First-principles data

| crystal | space group | case | method | remark | result |
|---|---|---|---|---|---|
| pristine Cu(111) | - | surface Cu atom (bonded to 9 Cu, and to N and 2 Si of the adsorbate; level with the adsorbate-free surface's top heavy atom) beside intact adsorbed trisilylamine, coverage 1.14 per nm² | r2SCAN+rVV10 | - | Cu-Cu bond length (min) 2.47 Å; upper end of the Cu–Cu bond-length range 2.62 Å; surface–adsorbate Cu–N bond length 2.34 Å; surface–adsorbate Cu–Si bond length 2.73 Å |
| reactant complex of the gas-phase reaction Ru(chd)(CO)2 + B(OH)(OSiH3)2 → RuH(OB(OSiH3)2)(chd)(CO)2 | - | singlet; second reactant: a molecular model of boron's hydroxyl; surface modeled: silica; chd: 1,3-cyclohexadiene | ωB97X-D3(BJ) | - | r_H–O (bond cleaved in the reaction) 0.97 Å; Mayer bond index of the H-O bond that the reaction cleaves 0.86; Ru-H bond distance (bond that forms during the reaction) 2.71 Å; MBO of the Ru–H bond that forms in the reaction 0.02; Ru-O bond distance (bond that forms during the reaction) 3.38 Å; MBO of the Ru–O bond that forms in the reaction 0.00 |
| bilayer of WSSe (S-W-Se from the bottom) on WSe2 sliding from AbA BaB to AbA CbC stacking | - | sites lettered from the bottom, anions in capitals, strained to a common lattice | LDA | not checked against measurements | a-axis lattice constant 3.220 Å; Δ(V_vac,top − V_vac,bottom) -14.0 mV; switchable 2D polarization (half the absolute change in out-of-plane dipole moment per unit area) 0.062 pC/m; interlayer sliding barrier starting from the AbA BaB configuration 32.97 meV per unit cell; area-normalised barrier to interlayer sliding from AbA BaB stacking 3.672 meV Å⁻²; sliding energy barrier from AbA CbC stacking 3.41 meV per unit cell |
| a-Al₂O₃ with a surface OH coverage of 7.2 per nm² | - | isopropoxodimethylaluminium adsorbed on a full inhibitor layer of acetylacetone (enol) (bound by Hacac + OH* → C5H7O2* + H2O; 3.6 per nm²), less one molecule per cell,, 1.11 nm² cell | transition-state theory on rev-vdW-DF2//r2SCAN+rVV10 | not checked against measurements; a better pose may have been missed; one patch of a glass that a learned potential made; the slab has a lower form; with estimated vibrations | Arrhenius desorption activation energy of the intact molecule at 250 °C 0.94 eV; common logarithm of k_des in s⁻¹ for the molecularly adsorbed species leaving intact at 150 °C 9.4; common logarithm of k_des in s⁻¹ for the molecularly adsorbed species leaving intact at 250 °C 11.6; common logarithm of k_des in s⁻¹ for the molecularly adsorbed species leaving intact at 350 °C 13.0 |
| the gas-phase reaction Ti(NMe2)3(OCH2CF3) → Ti(NMe2)3 + OCH2CF3 | - | - | a collision-limit estimate on PBE0-D3(BJ) | not checked against measurements | log10 of the upper-bound first-order rate constant (s⁻¹) in the high-pressure limit at 200 °C -28.2; log10 of the upper-bound first-order rate constant (s⁻¹) in the high-pressure limit at 300 °C -19.7; log10 of the upper-bound first-order rate constant (s⁻¹) in the high-pressure limit at 400 °C -13.8 |
| N on O's site in amorphous InGaZnO4 | - | at an O site originally bonded to Zn at 1.92 Å, Zn at 1.95 Å, In at 2.09 Å, Zn at 2.22 Å, Fermi level at the conduction band minimum, against ½N2 and ½O2 | HISS | a learned potential made the glass; not checked against measurements, and a related check on crystals missed; a single hole may be bound too weakly; one site in one model | defect formation energy, q = 0 4.78 eV |
| Al(CH2CHCH2)(C2H5)2 adsorbed on Al/Ir-terminated IrAl(110) | - | - | detailed balance with unit sticking on RPBE//rev-vdW-DF2 | the same calculation in rev-vdW-DF2 missed its lab check on binding energies | log10 of the rate constant for desorption in s⁻¹ at 200 °C 8.8; log10 of the rate constant for desorption in s⁻¹ at 300 °C 10.8; log10 of the rate constant for desorption in s⁻¹ at 400 °C 12.2 |
| AlHBr₂/Al₃Sc(111) with mixed Al/Sc termination | - | - | r2SCAN+rVV10//rev-vdW-DF2 | the same calculation in rev-vdW-DF2 missed its lab check on binding energies; some starts fell apart, so it may be short-lived | harmonic ΔG_ads at 200 °C, 10 Pa -0.73 eV; harmonic ΔG_ads at 300 °C, 10 Pa -0.48 eV; harmonic ΔG_ads at 400 °C, 10 Pa -0.24 eV |
| gas-phase dissociative ionization e⁻ + NMe2 → MeN=CH2 + H⁺ + 2 e⁻ | - | parent molecule: dimethylaminyl radical | r2SCAN-D4//ωB97X-D3(BJ) | not checked against measurements | thermochemical onset at 0 K 15.26 eV |
| atomistic model 2 of a layer of SiO₂ on top of Si₃N₄ | - | O atom (bonded to 2 Si at 1.69 to 1.70 Å with an angle of 115°; 2.3 Å from the defect's centre; 2.1 Å into the amorphous Si3N4 from the interface) at a Si dangling bond (backed by three N) (charge 0; spin moment 1 μB; 2.3 Å into the amorphous Si3N4 from the interface) in a stack | PBEsol ΔSCF on HSE06 geometries | atoms' shifts narrowly missed their lab check; one small model of the interface; the mean of any spin-split line | XPS binding-energy shift of O 1s from the same atom's defect-free value 0.00 eV |
| surface reaction SiCl₃N(C(CH₃)(NCH₃))(CH₃)(ads) → SiCl₂N(C(CH₃)(NCH₃))(CH₃)(ads) + Cl(ads) on δ-Ni₂Si(100) (Ni termination, b < a < c setting) | - | - | harmonic transition-state theory on rev-vdW-DF2 | this method missed its lab check on barriers; DFT didn't follow the whole path | log10 k_b (s⁻¹ per site, unit coverages) at 300 °C -3.9; log10 of the probability of reaction per surface impingement from the gas at 300 °C 0.0 |
| Ir | No. 225 | freestanding 1.09-nm-thick (110)-oriented thin film, 8 atomic layers, with 9.5 Cl atoms/nm² adsorbed in an ordered layer on the top face, 300 K, current along [1-10] | RPBE on rescaled r2SCAN geometries | not checked against measurements; functionals differ widely on its moments; the adsorbed atoms are so close that they probably repel and overlap | ballistic-limit G/W 20.8 G₀/nm; ballistic electrical conductance divided by cross-section area 1.46 ×10¹⁵ S/m²; per-area ballistic conductance ratio (G/A)/(G/A)_bulk 0.735; conductivity relative to bulk at the same constant relaxation time 0.506 |
| zinc-blende Si₀.₅Ge₀.₅ | - | hydrogen interstitial, an ordered alloy, charge 0, spin 1/2, about C3v symmetry | DD-PBE0 on HSE06 geometries | this charge is never the stable one; probably depends on the cell's size; sensitive to the k-mesh | net unpaired spin on all germanium atoms combined 0.54 electrons; net unpaired spin on all hydrogen atoms combined 0.03 electrons; net unpaired spin on all silicon atoms combined 0.43 electrons |
| aqueous [Ce(NH2OH)(H2O)7]³⁺ | - | dodecahedral, doublet, ligand bound by 1 O on N, protonated at amine N; ligand, in any protonation state: hydroxylamine | B3LYP-D4/C-PCM with no outer waters | - | highest harmonic vibrational frequency 3839 cm^-1 |
| zirconium-doped wurtzite AlN (6.25% of the cation sites) with 2.08% compensating cation vacancies | - | (0001) film at +3% biaxial strain, one quasi-random Al44Zr3N48 cell | LDA | the same calculation in r2SCAN+rVV10 missed its lab check | k_t² 26.8 % |
| gaseous TiO⁺ | - | doublet, cation of: titanium monoxide | ωB97X-D3(BJ) | - | Hirshfeld charge of the titanium atom 1.29 e; Hirshfeld charge of the oxygen atom -0.29 e; unpaired spin population on titanium from Hirshfeld analysis 1.07; unpaired spin population on oxygen from Hirshfeld analysis -0.07 |
| the reaction 4 IrF6(g) + 11 SiH3CH3(g) → Ir4Si5(s) + 6 SiF4(g) + 11 H2(g) + 11 CH4(g) | - | - | CCSD(T) with measured sublimation enthalpies and rev-vdW-DF2's formation energy of the solid | - | 298 K reaction enthalpy -73.85 eV |
| Si(100)-(2×1), with one OH and one H on each dimer, and every OH on the same side of the row | - | etch step (*Si)2(*SiH)Si(OH) + HF(g) → (*Si)(*SiH)SiF(OH) + *SiH (HF breaking the Si-Si back bond), 1.18 nm² cell | r2SCAN+rVV10 | not checked against measurements | pre-reaction adsorption energy, negative for a bound state -0.73 eV; reaction energy referenced to the separated reactants -0.90 eV; minimum ΔE_rxn over the sites sampled (separated reactants → product) -0.99 eV |
| reaction Al(hfac)I2* → AlI2* + hfac* on Al-terminated θ-CuAl2(001) | - | hfac: hexafluoroacetylacetonate | harmonic transition-state theory on optB88-vdW//rev-vdW-DF2 | the same calculation in rev-vdW-DF2 missed its lab check on barriers; an adsorbate has partly split | 200 °C forward rate constant, log10(k/s⁻¹) 5.9; 300 °C forward rate constant, log10(k/s⁻¹) 7.1; 400 °C forward rate constant, log10(k/s⁻¹) 8.0 |
| (101) face of alpha-cristobalite SiO₂ carrying 4.9 hydroxyls per square nanometre as single silanols | - | Si atom (in Cl5Si2; bonded to 2 Cl and Si, and to O of the surface) of the adsorbed product of the step O-H* + Si2Cl6 → O-Si(SiCl3)Cl2* + HCl (SiCl3 = trichlorosilyl), coverage 0.61 per nm² | r2SCAN on r2SCAN+rVV10 geometries | the product may have lower forms | Bader atomic charge q(Si) in the electronic ground state 2.40 e; Bader charge on core-ionised Si, counting the hole's positive charge 1.71 e; Bader electrons gained by the adsorbate upon core-hole creation (overestimates the charge transfer) 0.21 |
| rearranged configuration of clean monoclinic HfO₂(001) after HCl adsorption at 8.5 molecules/nm² | - | 1.05 nm² cell | HSE06//r2SCAN+rVV10 | a rebuilt layer, which a real surface needn't reach | E_v of the slab's upper half relative to E_vac -8.90 eV; E_CBM − E_vac for the slab's top half -3.92 eV |
| reaction of adsorbed Al(CH₃) with adsorbed H to form adsorbed Al and adsorbed CH₄ on Al-terminated RuAl(100) | - | - | harmonic transition-state theory on RPBE//rev-vdW-DF2 | a lower minimum lies just before the saddle | log10 of the forward rate constant in site⁻¹ s⁻¹ at 200 °C and unit coverages -1.5; log10 of the forward rate constant in site⁻¹ s⁻¹ at 300 °C and unit coverages 1.1; log10 of the forward rate constant in site⁻¹ s⁻¹ at 400 °C and unit coverages 3.0 |
| reaction NiCp(NO)* + H* → Ni(NO)* + CpH* on Ni/Si-terminated NiSi(111) | - | - | optB88-vdW//rev-vdW-DF2 | the same calculation in rev-vdW-DF2 missed its lab check; the path may rise further; a lower path, on which other bonds change too, may exist; only an estimate, as no saddle converged; further bonds break past the saddle | E_a relative to separately adsorbed reactants 1.78 eV |
| anatase TiO2 with 2 Ga for Ti and 2 Sb for Ti in 8 formula units | - | lowest arrangement found, stress-free, space group P2, the ideal anatase cell's axes a ≤ b | LDA | not checked against measurements; includes local shifts around the defects | mean Ti polar displacement along the a axis 0.030 Å; average polar displacement of Ti along b 0.030 Å; polar displacement parallel to c averaged over titanium sites 0.000 Å; ionic polarization calculated from formal charges 1.8 μC/cm2 |
| cleavage of free CH₂ClBr⁺ into CH₂Br and Cl with the charge retained on the Cl fragment | - | - | ωB97M-V//ωB97X-D3(BJ) | not checked against measurements | D(0 K) 5.94 eV |
| gas-phase reaction SiCl3N(C(CH3)(NCH3))(CH3) → SiCl3N(C(CH3)(N))(CH3) + CH3 | - | - | r2SCAN-D4//PBE0-D3(BJ) | not checked against measurements | ΔH_rxn at 298 K 326.1 kJ/mol |
| CoSi₂ | - | open [112̄] step on the (111) surface, fluorite structure, unreconstructed, terrace ending in a whole Si-Co-Si layer, one layer high, from the vicinal (153) surface with terraces 5.6 Å wide, lowest-energy edge termination in PBEsol at midway chemical potentials, whose least coordinated atom is Si with 5 neighbours, with 1 more Si atom per period than the crystal and its terraces would have | PBEsol | the same calculation in r2SCAN+rVV10 missed its lab check | step-edge formation energy per repeat (Δμ at the centre of the window between the elemental limits) 1404 meV; step formation energy β per unit length (chemical potentials halfway between the elemental limits) 215.8 meV/Å; step formation energy per period in the Co-rich limit (μ_Co of pure Co) 1842 meV; step formation energy per period in the Si-rich limit (μ_Si of pure Si) 967 meV |
| Heusler Au₂ScAl | - | r2SCAN structure | r2SCAN | - | Fermi velocity averaged over the Fermi surface 8.27 ×10⁵ m/s |
| gas-phase dissociative ionization e⁻ + HfI(NMe2) → HfI⁺ + NMe2 + 2 e⁻ | - | - | PBE0-D3(BJ)//ωB97X-D3(BJ) | not checked against measurements | thermochemical onset at 0 K 10.86 eV |
| gas-phase reaction Al(CH3CH(CH3)O)(CH3)2 + Si(OH)3(Si(OH)3) → Al(Si(OH)3)(CH3)2 + Si(OH)3(OCH(CH3)2) | - | second reactant: a molecular model of an oxygen vacancy, which is an Si-Si bond; surface modeled: silica | CCSD(T)//ωB97X-D3(BJ) | not checked against measurements; the pair has a much lower bound form, so the molecule may stay on the site instead | heat of reaction ΔH at 298 K 20.4 kJ/mol |
| CH₃/HfN(100) with mixed Hf/N termination | - | - | detailed balance with unit sticking on RPBE//rev-vdW-DF2 | the same calculation in rev-vdW-DF2 missed its lab check on binding energies; the program warned about an electronic state | log10 of the rate constant for desorption in s⁻¹ at 200 °C -6.9; log10 of the rate constant for desorption in s⁻¹ at 300 °C -3.1; log10 of the rate constant for desorption in s⁻¹ at 400 °C -0.4 |
| amorphous multicomponent oxide with In, Ga and Zn cations in a mole ratio of 2:2:1 | - | O atom (bonded to 2 In and 1 Ga at 1.86 to 2.16 Å), defect-free, quenched sample 5 | LAK on r2SCAN geometries | such values missed their lab check; a learned potential made the glass | ¹⁷O NMR quadrupolar coupling parameter C_Q 4.79 MHz |